Q: What does r²SCAN ΔSCF on r²SCAN+rVV10 geometries give for a surface Co atom (bonded to 9 Co, and to C and S of the adsorbate; 0.3 Å above the adsorbate-free surface's top heavy atom) beside reacted thiophene (rearranged) on clean Co(0001) surface (1.19 nm⁻² coverage) (remark: its lab check passed, but had no case like this; its calibration, in a metal, may not carry over; other products may be lower; about the mean of a spin-split line)?
A: The binding energy of the Co 2p3/2 photoemission line (zero at the Fermi level, calibrated using one measured line) is 778.38 eV.

Task: estimate the r²SCAN ΔSCF on r²SCAN+rVV10 geometries result for a surface Co atom (bonded to 7 Si, and to Si of the adsorbate; 0.5 Å below the adsorbate-free surface's top heavy atom) beside reacted SiH3Cl (split into SiH3 (on Co and Si) and Cl (on Co and Si)) on adsorbate-free (111) surface of CoSi$_2$ with Si/Co/Si as its top three atomic layers (0.91 nm⁻² coverage) (remark: its lab check passed, but had no case like this; its calibration, in a metal, may not carry over; other products may be lower).
Answer: binding energy of the Co 2p3/2 photoemission line (zero at the Fermi level, calibrated using one measured line) 778.86 eV